Computed values

Compound & Space group & System & Theory & Remark & Result \\
\hline
InAl$_{7}$N$_{8}$ (indium aluminum nitride) & #8 & Gd incorporated on the Al sublattice, ordered alloy, Wyckoff position 2a, coordinated by 4 N at an average distance of 1.91 Å & DFT (r2SCAN) & - & distance between Gd and its nearest neighbor N in the +1 charge state 2.20 Å; Gd displacement from the ideal lattice site, charge state +1 0.10 Å; distance between Gd and its nearest neighbor N in the 0 charge state 2.20 Å; Gd displacement from the ideal lattice site, charge state 0 0.04 Å \\
gaseous 1-isopropylcyclopentadiene (iPrCpH) & - & C atom (bonded to H and 2 C; C-C 1.35 to 1.46 Å; the higher in binding energy of 2 such), one molecule in free space & RPBE ΔSCF on r2SCAN+rVV10 geometries & - & E$_{B}$(C 1s) (E$_{vac}$ = 0, calibrated to one experimental line) 289.97 eV; C 1s CLS relative to C coordinated to 4 H in an isolated CH$_{4}$ molecule -0.87 eV \\
interstitial H in amorphous In-Ga-Zn oxide (In:Ga:Zn = 5:1:6) & - & 162-atom sample no. 6, Fermi level at the conduction band minimum, against ½H2 & DD-PBE0 & a learned potential made the glass; not checked against measurements & E$_{f}$ at the most stable site (q = +1) -0.61 eV; formation energy at the most stable site in charge state -1 (hydride only at charge -1) 0.52 eV \\
RuCp2 adsorbed on a free monolayer of h-BN & - & coverage 0.74 per nm², intact & r2SCAN+rVV10 & - & slab deformation energy 0.00 eV; adsorbate strain energy (distortion/interaction analysis) 0.00 eV; interaction energy between the deformed adsorbate and the deformed surface -0.45 eV; E$_{c}$^nl contribution to E$_{ads}$ -0.33 eV \\
SiO$_{2}$ on (110)-oriented Si & - & Si atom (bonded to 4 Si at 2.35 to 2.44 Å; 1.4 Å from the defect's centre; 0.8 Å into the Si from the interface) at an O vacancy (charge 0; 0.2 Å into the amorphous SiO2 from the interface) in a stack & hybrid DFT (HSE06) & one small model of the interface & q$_{IAO}$(Si) in the ground state -0.19 e \\
β-Si$_{3}$N$_{4}$ & - & Ir in an interstitial position, net magnetization 1 μB (q = 0), 0 μB (q = -1) & DFT (r2SCAN) & - & mass-weighted structural difference ΔQ = (Σ m$_{i}$ ΔR_i²)^½ between charge states 0 and -1 5.76 amu^½ Å; largest atomic displacement between the 0 and -1 charge states 0.36 Å \\
Mg and Ta co-doped wurtzite AlN (16.7% and 8.33% of cation sites, respectively) & - & (0001) film, biaxial strain ε = -3%, one quasi-random cation arrangement in an Al$_{36}$Mg$_{8}$Ta$_{4}$N$_{48}$ cell & r2SCAN+rVV10 & - & mean BEC of Al perpendicular to c 2.58 e; average cc component of the Born effective charge tensor of Al 2.69 e; mean BEC of Mg perpendicular to c 1.83 e; average cc component of the Born effective charge tensor of Mg 2.00 e; mean BEC of Ta perpendicular to c 3.77 e; average cc component of the Born effective charge tensor of Ta 4.12 e \\
amorphous phase of In-Ga-Zn-O with 1:1:4 cation stoichiometry & - & O atom (bonded to 1 In, 1 Ga and 1 Zn; 1.72 Å from the defect) at interstitial H (charge -1; as a hydroxyl; nearest metals Zn at 2.4 Å, Zn at 2.6 Å, Zn at 2.6 Å, Ga at 2.7 Å and In at 2.7 Å) & DFT (r2SCAN) & not checked against measurements; a learned potential made the glass; the structure isn't a minimum in HSE06; it may ionize in a larger cell; metals trap two of the electrons, and in HSE06 such forms are almost never as stable as charge +1; without the cell's charged background, about 0.2 eV higher per unit of positive charge; with the core hole its sign may differ & initial-state O 1s core-level shift (CLS) from the mean O binding energy in the defect-free film 0.08 eV; initial-state O 1s core-level binding energy shift relative to the same atom in the defect-free structure 0.43 eV \\
an intermediate of the gas-phase ligand exchange TiBr4 + BCl3 → TiBr3Cl + BBrCl2 & - & singlet, with both the old and the new bonds & PBE0-D3(BJ)//ωB97X-D3(BJ) & not checked against measurements & 298 K enthalpy referenced to the isolated reactants 29.6 kJ/mol \\
Si & - & Co in an interstitial position, charge +1, spin 1, about Td symmetry, nucleus: Si with 4 Si at 2.35 to 2.36 Å, 4.52 Å from the atom with the most spin, mean of 12 alike & hybrid DFT (HSE06) & the isotropic part lacks core polarization & ²⁹Si isotropic hyperfine coupling constant -3.63 MHz; b(²⁹Si) (A∥ = a + 2b) -0.50 MHz \\
a free-standing (111) film of 5 cation layers cut from non-polar orthorhombic (Pbcn) ZrO2 & - & indexed on a 5.0 × 5.6 × 5.2 Å cell, with 4 H2O taken up on each face per 48 Å² cell & r2SCAN on r2SCAN+rVV10 geometries & the same calculation in r2SCAN+rVV10 missed its lab check; the Pbcn crystal isn't quite a minimum & surface energy γ (mean of both faces, relative to the crystal and free H2O at 0 K) -0.33 J m-2; energy of adsorption on the initially bare film, per H$_{2}$O (negative when energetically favoured) -1.246 eV \\
F-for-O substitution in amorphous Ga-Zn oxide with 5 Ga to every 1 Zn & - & site: O, original coordination: 2 Ga (1.90, 1.92 Å) + 2 Zn (2.01, 2.12 Å), Fermi level: CBM, reference states: ½F$_{2}$ and ½O$_{2}$ & HSE06 (relaxed in HSE06) & a learned potential made the glass; not checked against measurements; one site in one model & E$_{form}$, charge state +1 0.17 eV \\
NbNiP (niobium nickel phosphide) & #62 & crystal structure from r2SCAN, cell edges b, a, c in order of increasing length & LAK & - & G/A (ballistic) across (001) 0.189 ×10¹⁵ S/m²; G/A (ballistic) across (100) 0.170 ×10¹⁵ S/m²; G/A (ballistic) across (010) 0.173 ×10¹⁵ S/m²; G/A (ballistic) across (110) 0.176 ×10¹⁵ S/m²; G/A (ballistic) across (101) 0.187 ×10¹⁵ S/m²; G/A (ballistic) across (011) 0.178 ×10¹⁵ S/m² \\
CH$_{3}$CH/Mo(111) adsorption system & - & - & r2SCAN+rVV10//rev-vdW-DF2 & the same calculation in rev-vdW-DF2 missed its lab check & formation energy relative to CH$_{4}$(g) and H$_{2}$(g) 1.25 eV \\
rutile GeO2 & P42/mnm & interstitial Mg & r2SCAN with HSE06 band edges & a further charge may be stable; a lower state may be missing & highest thermodynamically stable charge state 2 e; lower limit of the stable charge states 0.00 e \\
electron-attachment-induced fragmentation of vapor-phase CF$_{3}$CHF into C$_{2}$HF$_{3}$⁻ and neutral F & - & parent molecule: 1,2,2,2-tetrafluoroethyl radical & B2GP-PLYP-D3(BJ)//ωB97X-D3(BJ) & not checked against measurements & thermodynamic threshold (T = 0 K) 3.49 eV \\
GaAs (F-43m) with Ge on 1.56% of the Ga sites (3.4×10²⁰ cm⁻³) & - & periodic array of neutral dopants, at the undoped r2SCAN lattice, no spin-orbit coupling & LAK on r2SCAN geometries & not checked against measurements; the sampled k-points may miss some valleys & height of the Fermi level above the conduction band bottom in the undoped crystal with the same free-electron density and a uniform neutralising background 0.479 eV \\
low-density amorphous InGaZnO$_{4}$ (5.24 g/cm³) & - & O atom (of a hydroxyl; neighbours In at 2.14 Å (which has 6 O), In at 2.17 Å (5 O); H at 0.967 Å; 0.97 Å from the defect) at interstitial H (charge +1; as a hydroxyl; nearest metals In at 2.6 Å, In at 2.7 Å, Ga at 3.0 Å, Ga at 3.1 Å and Zn at 3.1 Å), 1 eV broadening applied, energy calibrant: measured ZnO peak & LAK with a full core hole on r2SCAN geometries & such values missed their lab check; a learned potential made the glass & E$_{onset}$ (O K-edge, σ = 0.25 Mb) 532.75 eV; centre of gravity of the oxygen K-edge X-ray absorption spectrum over 528–548 eV 538.97 eV; E$_{peak}$ (O K-edge XAS, peak 1 of 4) 534.6 eV; O K-edge XAS peak position (peak 2 of 4) 538.5 eV; E$_{peak}$ (O K-edge absorption, peak 3 of 4) 541.0 eV; O K-edge XAS peak position (4th of 4 peaks) 547.2 eV \\
splitting of surface-bound MoON into surface-bound MoO and one nitrogen adatom on the (001) face of beta-Mo$_{2}$N terminated by molybdenum and nitrogen & - & - & rev-vdW-DF2 & - & length of the breaking Mo-N bond in the transition state 2.70 Å; absolute value of the transition-state imaginary frequency, frozen slab 128 cm⁻¹; net Bader charge of the adsorbate at the transition state -1.23 e; ZPE correction to the forward barrier -0.04 eV \\
Fe_W in free-standing monolayer 2H-WSe$_{2}$ & - & - & dielectric-dependent range-separated hybrid r2SCAN & such values missed their lab check & (1-/2-) charge transition level above the VBM 2.43 eV; (1-/2-) charge transition level below the CBM 0.15 eV; absolute (-1/-2) transition level (vacuum level = 0) -3.34 eV \\
clean Ge(001)-2×1 & - & reaction Sb (second layer) + Ge (top layer) → Sb (top layer) + Ge (second layer) (direct exchange between the top two layers; the two bonded atoms swap places directly, with no adatom or vacancy to help), 2.56 nm² cell & transition-state theory on rev-vdW-DF2//r2SCAN+rVV10 & not checked against measurements; a bare dimer is flat rather than buckled in some state; the reference surface relaxed to a lower form & base-10 logarithm of the barrier-crossing rate constant in s⁻¹ at 300 °C 6.0; base-10 logarithm of the barrier-crossing rate constant in s⁻¹ at 400 °C 7.1; base-10 logarithm of the barrier-crossing rate constant in s⁻¹ at 500 °C 7.9 \\
bare Ru(0001) slab & - & reaction Ru(EtCp)2 → C14H17Ru* + H* (by C-H scission; Ru(EtCp)2 = bis(ethylcyclopentadienyl)ruthenium) at a full inhibitor layer of 3-hexyne (bound by hexyne → C6H9* + ½ H2; 3.2 per nm²), lateral cell area: 1.57 nm² & rev-vdW-DF2//r2SCAN+rVV10 & not checked against measurements; an unconfirmed saddle & TS energy relative to separated reactants 1.48 eV; E$_{a}$ from the adsorbed state 2.14 eV; ΔE‡ shift of the TS level by the inhibitor (inhibited − uninhibited, best site on each) 3.31 eV \\
the gas-phase dissociative ionization e⁻ + CH2NH2 → NH2CH + H⁺ + 2 e⁻ & - & parent molecule: aminomethyl radical & PBE0-D3(BJ)//ωB97X-D3(BJ) & not checked against measurements & thermodynamic threshold (T = 0 K) 16.89 eV \\
amorphous In-Ga-Zn oxide (In:Ga:Zn = 4:2:3) & - & Zn atom (bonded to 3 O; to 4 O without the defect; 3.77 Å from the defect) at an O vacancy holding one H (charge -1; as H on metal; the missing O was bonded to 1 In, 1 Ga and 1 Zn; nearest metals Zn at 1.8 Å, In at 1.8 Å, In at 2.8 Å, In at 2.9 Å and Ga at 3.1 Å) & LAK on r2SCAN geometries & such values missed their lab check; a learned potential made the glass; metals trap two of the electrons, and in HSE06 such forms are almost never as stable as charge +1 & ⁶⁷Zn quadrupole coupling C_Q (eQV_zz/h) 48.2 MHz \\